TaMnSi [P-62m, #189] | DFT (PBE) | magnetic moment: 0.1 Bohr magnetons per atom
Mg7Au [C2/m] | DFT (r2SCAN) | computed band gap Eg: 0.0 eV